Simulation summary

DFT (PBEsol) run on FeCoAs (P31m), Rh substituting for Co, 1 in 9 finished: DOS within ~0.4 eV of E_F = 0.815 states/eV per atom, DOS spin polarization near E_F = -60.29 %, net magnetic moment of the simulation cell (spin only) = 19.48 μB, maximum atom-resolved spin moment = 2.138 μB
rev-vdW-DF2 run on MgRuRhSi (F-43m) finished: DOS within ~0.4 eV of E_F = 0.376 states/eV per atom
DFT (PBEsol) run on orthorhombic CSn2Pb (Pmn21) finished: DOS within ~0.4 eV of E_F = 0.401 states/eV per atom
r²SCAN+SOC run on NbW3S6Te2 (P3m1), N substituting for S (site 2 of 6), 1 in 18 finished: DOS within ~0.4 eV of E_F = 0.337 states/eV per atom
DFT (PBEsol) run on D019 Fe3Sn, W_Sn, substitution level 1/6 finished: DOS within ~0.4 eV of E_F = 0.934 states/eV per atom, DOS spin polarization near E_F = -25.96 %, net magnetic moment of the simulation cell (spin only) = 34.2 μB, maximum atom-resolved spin moment = 2.174 μB
hybrid DFT (HSE06) run on trigonal Y3Ir2AgIn3 (P31m) finished: DOS within ~0.4 eV of E_F = 0.473 states/eV per atom
DFT (r2SCAN) run on orthorhombic CSn3 (Pmmn) finished: DOS within ~0.4 eV of E_F = 0.350 states/eV per atom
DFT (PBEsol) run on hexagonal MoP, F_P, doped with 12.5% fluorine finished: DOS within ~0.4 eV of E_F = 0.447 states/eV per atom
DFT (PBEsol) run on WPt3Cu2 (P4/mmm) finished: DOS within ~0.4 eV of E_F = 0.612 states/eV per atom
DFT (PBEsol) run on rhombohedral Li2MgCoN2 (R3m) (remark: not the ground state; doubtful: it relaxed to a cell whose proportions differ from the given one's by over 8%) finished: DOS within ~0.4 eV of E_F = 0.435 states/eV per atom, DOS spin polarization near E_F = -22.56 %, isotropic shear modulus μ (Hill approximation) = 80.08 GPa, Young's modulus (Voigt–Reuss–Hill average) = 194.4 GPa, maximum atom-resolved spin moment = 1.715 μB, Poisson's ratio (Hill) = 0.214
DFT (r2SCAN) run on orthorhombic ScPtPdNi (Pmmm) finished: DOS within ~0.4 eV of E_F = 0.602 states/eV per atom, DOS spin polarization near E_F = -52.73 %, maximum atom-resolved spin moment = 0.538 μB
hybrid DFT (HSE06) run on tetragonal La8Si5As (I-4), As_Si^{0} (site 1 of 2), simulation box of 28 atoms finished: DOS within ~0.4 eV of E_F = 0.586 states/eV per atom
HSE06+D3(BJ) run on PtPd3Te4Se4 (Cm) finished: DOS within ~0.4 eV of E_F = 0.318 states/eV per atom
AM05 run on NpAs2 (P4/nmm), neutral Np vacancy, 24-atom cell finished: DOS within ~0.4 eV of E_F = 1.869 states/eV per atom, DOS spin polarization near E_F = 67.95 %, maximum atom-resolved spin moment = 2.833 μB
optPBE-vdW run on cubic Fe3NiN (Pm-3m), Co_Ni, substitution level 1/8 finished: DOS within ~0.4 eV of E_F = 1.148 states/eV per atom, DOS spin polarization near E_F = -39.30 %, net magnetic moment of the simulation cell (spin only) = 56.87 μB, maximum atom-resolved spin moment = 2.073 μB
OFR2 run on Th3P4-type La3Se4, I_Se, substitution level 1/16 finished: DOS within ~0.4 eV of E_F = 0.749 states/eV per atom
DFT (r2SCAN) run on monoclinic NpAl4 (C2/c) (remark: not the ground state) finished: DOS within ~0.4 eV of E_F = 0.520 states/eV per atom, DOS spin polarization near E_F = 26.69 %, maximum atom-resolved spin moment = 3.710 μB
DFT (PBEsol) run on tetragonal Au5AgGa2 (I4/mcm), Cu_Ag, substitution level 1/4 finished: DOS within ~0.4 eV of E_F = 0.243 states/eV per atom
DFT (LDA) run on triclinic Ni2Cu13 (P-1), Cu_Ni^{0}, simulation box of 30 atoms finished: DOS within ~0.4 eV of E_F = 0.377 states/eV per atom
DFT (PBEsol) run on tetragonal LaNi2O4 (I41/a), V_La^{0}, simulation box of 28 atoms finished: DOS within ~0.4 eV of E_F = 0.624 states/eV per atom, DOS spin polarization near E_F = -63.22 %, net magnetic moment of the simulation cell (spin only) = 7 μB, maximum atom-resolved spin moment = 0.620 μB
HISS run on trigonal La3NiIn5 (P31m) finished: DOS within ~0.4 eV of E_F = 0.359 states/eV per atom
GAM run on trigonal Pd2Ge (P31m) finished: DOS within ~0.4 eV of E_F = 0.240 states/eV per atom
hybrid DFT (HSE06) run on Ca3Mg4 (P63/m), neutral Ca vacancy, 28-atom cell finished: DOS within ~0.4 eV of E_F = 0.616 states/eV per atom
DFT (PBEsol) run on Fe2SnPb3 (Fmm2) finished: DOS within ~0.4 eV of E_F = 0.760 states/eV per atom, DOS spin polarization near E_F = -36.18 %, maximum atom-resolved spin moment = 2.314 μB